Computed values

| crystal | symmetry | system | method | remark | result |
|---|---|---|---|---|---|
| amorphous Al2O3 layer contacted on both sides by Mo(110) | - | Mo atom (bonded to 1 O at 2.27 Å, 8 Mo at 2.61 to 3.21 Å and 1 Al at 2.78 Å; in the electrode's outer plane) in a stack | PBEsol ΔSCF on r²SCAN geometries | atoms' shifts narrowly missed their lab check; one small model of the interface; the stack has a lower, rebuilt form | core-level Mo 3d5/2 binding energy (from the Fermi level, calibrated to one measured line) 227.95 eV; core-level Mo 3d binding-energy shift (relative to the mean line inside the electrode) -0.18 eV; initial-state part of the Mo 3d shift (relative to the mean line inside the electrode) -0.06 eV; final-state (screening) part of the Mo 3d shift (relative to the mean line inside the electrode) -0.12 eV |
| amorphous SiO2 with 4.1 OH groups/nm² | - | surface O atom (bonded to Si, and to Si of the adsorbate; 0.2 Å below the adsorbate-free surface's top heavy atom) beside reacted SiF2 (inserted into a surface Si-O bond), adsorption density 0.69 nm⁻² | PBEsol ΔSCF on r²SCAN+rVV10 geometries | its lab check passed, but had no case like this; one small patch, and a learned potential made the glass; the surface is metastable, as it has a lower form; other products may be lower | core-level O 1s binding energy (from the vacuum level of the adsorbate-free surface, calibrated to one measured line) 538.12 eV; core-level O 1s binding-energy shift (relative to the substrate's own line) -0.05 eV |
| monoclinic HfO2 | P21/c | vacancy of Hf, charge -1, spin 1/2, about C1 symmetry, nucleus: Hf with 7 O at 2.04 to 2.36 Å, 3.3 Å from the atom with the most spin | DFT-HSE06 | the state is in doubt; the isotropic part lacks core polarization | isotropic ¹⁷⁷Hf hyperfine coupling a -3.73 MHz; axial ¹⁷⁷Hf hyperfine coupling b (A∥ = a + 2b) 0.15 MHz |
| amorphous InGaZnO4 (cooled at 3 K/ps) | - | - | DFT-r2SCAN | a learned potential made the glass | share of Ga atoms with coordination number 4 70 %; share of Ga atoms with coordination number 5 29 %; share of Ga atoms with coordination number 6 2 % |
| Rh(CO)2* decomposition to Rh(CO)* + CO* on an Si-terminated MnP-type RhSi(011) slab with axes labelled so that b < a < c | - | - | harmonic transition-state theory on r²SCAN+rVV10//rev-vdW-DF2 | the same calculation in rev-vdW-DF2 missed its lab check on barriers | log10 of the forward rate constant in s⁻¹ (200 °C) 1.6; log10 of the forward rate constant in s⁻¹ (300 °C) 3.5; log10 of the forward rate constant in s⁻¹ (400 °C) 4.9; log10 of the backward rate constant in s⁻¹ (300 °C, per site at unit coverages) 9.6 |
| YAl3 | P63/mmc, #194 | Al antisite on the Y site | PBEsol + defect scattering theory | not checked against measurements | residual resistivity in the dilute limit (averaged over directions) 28.7 μΩ cm per at.% |
| gaseous W(CF3)Cl5 | - | name: pentachloro(trifluoromethyl)tungsten | B2GP-PLYP-D3(BJ)//ωB97X-D3(BJ) | not checked against measurements | vertical ionization energy 10.48 eV; adiabatic ionization energy 9.20 eV; vertical electron affinity 3.58 eV; adiabatic electron affinity 4.09 eV; anion vertical detachment energy 4.25 eV |
| aq. reaction producing SiH2(OH)2 + SiH3(OH) from H2O + SiH2(OH)(OSiH3) | - | in pure water, 1 M undissociated molecules, continuum solvation only | r²SCAN-D4/SMD//B3LYP-D4 | checked against only a few measurements | Gibbs energy of reaction at 25 °C 4.5 kJ/mol |
| the aqueous cleavage of the Si-Si bond of Si(OH)3-SiH3 (a cluster model of silicon) by HO2⁻ (keeping its O-O bond) | - | 3 further explicit waters, etchant at 1 mol/L, associative path | LC-ωPBE-D3(BJ)/SMD//B3LYP-D4 | this method missed its lab check | Gibbs energy of the reactant complex relative to the separated reactants (25 °C) -15.6 kJ/mol; Gibbs energy of the first transition state relative to the separated reactants (Si-O forms, 25 °C) 21.8 kJ/mol; Gibbs energy of the first intermediate relative to the separated reactants (adduct, 25 °C) 9.0 kJ/mol; Gibbs energy of the second transition state relative to the separated reactants (Si-Si breaks, 25 °C) 46.9 kJ/mol; Gibbs energy of the second intermediate relative to the separated reactants (with the bond broken and a new group on the center, 25 °C) 15.1 kJ/mol; Gibbs energy of the third transition state relative to the separated reactants (H transfer, 25 °C) 17.6 kJ/mol |
| single Ag atom adsorbed on the pristine β-Si3N4(0001) surface | - | adsorption only, no surface reaction | HSE06+D3(BJ)//r²SCAN+rVV10 | the same calculation in r2SCAN+rVV10 missed its lab check; the surface is metastable, as it has a lower form | binding energy against the free atom (positive if bound) 2.29 eV |
| Ge | Fd-3m, #227 | interstitial Na at the extrinsic stacking fault on (111), q = +1 | r²SCAN (VASP) | - | Bader charge of Na (on the lowest site in or beside the fault) 0.8 e; shortest Na-Ge distance (on the lowest site in or beside the fault) 2.736 Å; Bader charge of Na (far from the fault) 0.8 e; shortest Na-Ge distance (far from the fault) 2.606 Å |
| diamond cubic Si | Fd-3m | Cu on Si's site, net spin 1 μB at charge 0 and 0 μB at charge -1 | DFT-r2SCAN | the spin is unsure; such values missed their lab check | emission width at 0 K (hole capture at charge -1) 0.04 eV |
| N on O's site in amorphous In-Ga-Zn oxide (In:Ga:Zn = 4:2:3) | - | at an O site originally bonded to Ga at 1.85 Å, In at 2.09 Å, In at 2.14 Å | DFT-r2SCAN | a learned potential made the glass; not checked against measurements, and a related check on crystals missed; a single hole may be bound too weakly; one site in one model; includes a lasting rearrangement of the glass | transition level below conduction band (0/-1) 0.20 eV; transition level above valence band (0/-1) 0.92 eV |
| Al2Cu | I4/mcm, #140 | Cr incorporated on the Al sublattice | PBEsol on r²SCAN geometries | not checked against measurements | solution energy (against bulk Cr and bulk Al) 1.14 eV |
| [AuCl2]− in water | - | linearly coordinated, singlet spin state | ωB97M-V/SMD//B3LYP-D4 with 12 explicit outer waters | - | total intrinsic atomic orbital charge on the outer waters -0.19 e |
| H_i defect in amorphous In-Ga oxide, cation ratio In:Ga = 1:1 | - | charge state q = -1, hydroxyl with r(O–In) = 2.16, 2.19, 2.40 Å and r(H···O) = 2.28 Å to the next O | DFT-r2SCAN | a learned potential made the glass; this method's wavenumbers just missed their lab check | harmonic O-H stretch wavenumber 3683 cm-1; O-H bond length 0.970 Å; Bader charge of H 0.57 e |